{"compound": "TlGaSeTe", "space_group": "P4/mbm", "method": "MACE-MPA-0 (machine-learned potential)", "frequency of the highest optical mode at Γ in the computed cell [cm⁻¹]": 230.4, "relative energy vs. Fmmm ordering [meV atom⁻¹]": -8.105}